Computed values

2H-AlN, Al-site Mo (Mo_Al), spin-polarized, total moment 4 μB at charge state -1 and 5 μB at charge state -2 | DD-r2SCAN (remark: such values missed their lab check) | photoluminescence linewidth at 0 K for recombination of a valence-band hole with the defect in charge state -2: 0.47 eV
4H-SiC (#186), H–C defect pair (H_i–C_i), total magnetization (μB): 1 for q = 0, 0 for q = -1, metastable minimum for q = -1 | DD-r2SCAN (remark: such values missed their lab check) | photoluminescence linewidth at 0 K for recombination of a valence-band hole with the defect in charge state -1: 0.43 eV
c-Si, Pt–Ge defect pair (Pt_Si–Ge_Si), spin-polarized, total moment 0 μB at charge state +2 and 1 μB at charge state +1 | HSE06 (remark: the pair isn't bound at some charges; such values missed their lab check) | luminescence band width at 0 K for capture of an electron by the defect with charge +2: 0.11 eV
B1 MgO, Mg-site Fe (Fe_Mg), spin-polarized, total moment 4 μB at charge state 0 and 3 μB at charge state -1 | DD-r2SCAN (remark: such values missed their lab check) | photoluminescence linewidth at 0 K for recombination of a valence-band hole with the defect in charge state -1: 0.75 eV
α-quartz SiO2 (#154), Si-site Ag (Ag_Si), spin-polarized, total moment 2 μB at charge state +1 and 1 μB at charge state 0 | HSE06 (remark: the same atoms are lower as another defect; such values missed their lab check) | luminescence band width at 0 K for capture of an electron by the defect with charge +1: 0.54 eV
ZrSiO4 (I41/amd), vacancy of Zr, net spin 1 μB at charge -1 and 0 μB at charge -2 | DD-r2SCAN (remark: one charge is never the lowest (negative U); such values missed their lab check) | luminescence band width at 0 K for capture of an electron by the defect with charge -1: 0.69 eV
zinc-blende GaAs (F-43m), Os on Ga's site, net spin 1 μB at charge 0 and 2 μB at charge -1 | r²SCAN (remark: the spin is unsure; one charge would lose its carrier to a band; such values missed their lab check) | photoluminescence linewidth at 0 K for recombination of a valence-band hole with the defect in charge state -1: 0.11 eV
monoclinic ZrO2 (P21/c), interstitial C, net spin 0 μB at charge +2 and 1 μB at charge +1 | HSE06 (remark: one charge is never the lowest (negative U); the host also self-traps holes; such values missed their lab check) | photoluminescence linewidth at 0 K for recombination of a valence-band hole with the defect in charge state +1: 0.71 eV
rutile TiO2, Ti-site vanadium, spin-polarized, total moment 1 μB at charge state 0 and 2 μB at charge state -1 | r²SCAN (remark: depends on the cell's size; the host also self-traps holes; such values missed their lab check) | photoluminescence linewidth at 0 K for recombination of a valence-band hole with the defect in charge state -1: 0.42 eV
m-HfO2, Sn–C defect pair (Sn_Hf–C_O), O sublattice position coordinated by 3 Hf atoms, mean separation 2.08 Å, total spin magnetization 1 μB (charge state +3), 0 μB (charge state +2) | r²SCAN (remark: it has rearranged away from the named sites; one charge is never the lowest (negative U); such values missed their lab check) | luminescence band width at 0 K for capture of an electron by the defect with charge +3: 0.58 eV
cubic Y2O3 (#206), Y-site Si (Si_Y), Y sublattice position coordinated by 6 O atoms, mean separation 2.28 Å, total spin magnetization 1 μB (charge state +2), 0 μB (charge state +1) | DD-r2SCAN (remark: such values missed their lab check) | luminescence band width at 0 K for capture of an electron by the defect with charge +2: 0.57 eV
bixbyite In2O3, O-site Te (Te_O), spin-polarized, total moment 0 μB at charge state +4 and 1 μB at charge state +3 | HISS (remark: it has rearranged away from the named sites; one charge is never the lowest (negative U); the host also self-traps holes; such values missed their lab check) | photoluminescence linewidth at 0 K for recombination of a valence-band hole with the defect in charge state +3: 0.45 eV